tungstenite (tungsten(IV) sulfide) [P63/mmc], Cl–Ta complex (Cl_S–Ta_W), 2H, expt. lattice, 0 charge state by DFT-r2SCAN (remark: such values missed their lab check, which had only other elements) => ΔEB(S 2p) relative to the perfect crystal (initial state, mean of 2 atoms 4.1 Å from the defect centre) 0.07 eV, ΔEB(W 4f) relative to the perfect crystal (initial state, mean of 2 atoms 4.1 Å from the defect centre) -0.13 eV